Task: estimate the r2SCAN+U result for CrP4O11 in P21/c.
Answer: EFG Vzz (Cr) -4.99 ×10²¹ V/m², Cr-site field-gradient asymmetry parameter 0.01, size of the Cr NMR quadrupolar coupling CQ 18.1 MHz and highest ν_NQR(Cr) 9.04 MHz

Q: What does DFT-r2SCAN give for palladium bismuth sulfide (Pd3Bi2S2) in C2/m?
A: The EFG Vzz (S) is -0.85 ×10²¹ V/m², the S-site field-gradient asymmetry parameter is 0.80, the size of the S NMR quadrupolar coupling CQ is 1.42 MHz and the highest ν_NQR(S) is 0.784 MHz.

Q: What does DFT-r2SCAN give for Y2Ni2Sn intermetallic in Immm?
A: The EFG Vzz (Sn) is 2.19 ×10²¹ V/m² and the Sn-site field-gradient asymmetry parameter is 0.61.

Q: What does DFT-r2SCAN give for rhodium vanadium sulfide (Rh3VS4) in P-43m?
A: The EFG Vzz (Rh) is -2.44 ×10²¹ V/m², the Rh-site field-gradient asymmetry parameter is 0.00, the EFG Vzz (V) is 0.00 ×10²¹ V/m², the EFG Vzz (S) is -10.9 ×10²¹ V/m², the S-site field-gradient asymmetry parameter is 0.00 and the size of the S NMR quadrupolar coupling CQ is 18.3 MHz.

Q: What does r2SCAN+rVV10 give for KSnAsTe3 in P21/m?
A: The EFG Vzz (As) is -4.90 ×10²¹ V/m², the As-site field-gradient asymmetry parameter is 0.10, the size of the As NMR quadrupolar coupling CQ is 36.8 MHz and the highest ν_NQR(As) is 18.4 MHz.

Task: estimate the r2SCAN+rVV10 result for RhGeS3 in C2/m.
Answer: EFG Vzz (Rh) 2.60 ×10²¹ V/m², Rh-site field-gradient asymmetry parameter 0.82, EFG Vzz (Ge) -3.04 ×10²¹ V/m², Ge-site field-gradient asymmetry parameter 0.07, size of the Ge NMR quadrupolar coupling CQ 14.4 MHz and highest ν_NQR(Ge) 2.40 MHz

Task: estimate the DFT-r2SCAN result for BaPt2SnSb in P21/m.
Answer: EFG Vzz (Ba) 3.14 ×10²¹ V/m², Ba-site field-gradient asymmetry parameter 0.52, size of the Ba NMR quadrupolar coupling CQ 17.9 MHz, highest ν_NQR(Ba) 9.36 MHz, EFG Vzz (Sn) -11.5 ×10²¹ V/m² and Sn-site field-gradient asymmetry parameter 0.22

Q: What does DFT-r2SCAN give for strontium indium tantalum oxide (Sr2InTaO6) in I4/m?
A: The EFG Vzz (Sr) is -6.69 ×10²¹ V/m², the Sr-site field-gradient asymmetry parameter is 0.00, the size of the Sr NMR quadrupolar coupling CQ is 49.4 MHz, the highest ν_NQR(Sr) is 8.23 MHz, the EFG Vzz (In) is 0.30 ×10²¹ V/m² and the In-site field-gradient asymmetry parameter is 0.00.